Simulation summary

| compound | space group | functional | result |
|---|---|---|---|
| AgCu$_{4}$Pd$_{7}$ | C2/m | r²SCAN | ω$_{p}$ 4.18 eV; Fermi-surface rms average of v$_{F}$ 3.68 ×10⁵ m/s; ρλ 13.1 ×10⁻¹⁶ Ω m²; smallest intraband plasma frequency 3.72 eV; maximum plasma energy ħω_p 4.49 eV; ρλ along the most favorable axis 11.1 ×10⁻¹⁶ Ω m² |
| C$_{14}$H$_{10}$BrNO$_{2}$ | Cc | r2SCAN+rVV10 | CBM effective mass 15.00 m_0 |